Simulation summary

formula  symmetry  case  experiment  functional  result
LiSbOSe  R3m  -  -  SevenNet-l3i5 (machine-learned potential)  min. optical phonon freq. at Γ (imag. as negative) -199.8 cm^-1
Pb2Mo  P6_222  -  -  r2SCAN meta-GGA  isotropic shear modulus μ (Hill approximation) 43.59 GPa; aggregate Young's modulus Y (VRH) 114.0 GPa; C11 136.2 GPa; C12 62.09 GPa; C13 77.12 GPa; C33 213.2 GPa
Ti2BiKO6  P4/mmm  -  K0.5Bi0.5TiO3 (alloy, P4mm): optical gap 3.01 eV (ceramic, direct, (αhν)^2 plot, UV-visible Tauc plot)  HSE06 hybrid DFT  calculated bandgap energy 3.29 eV
Y2CsCAs  P4mm  ε_biax = -0.5% in the (001) plane  -  DFT (PBE)  out-of-plane strain normal to (001) 0.305 %